{"compound": "RbZn4SbTe3O16", "space_group": "P2/m", "method": "GGA-PBEsol", "density [g/cm³]": 5.43, "energy above competing phases [meV/atom]": 55}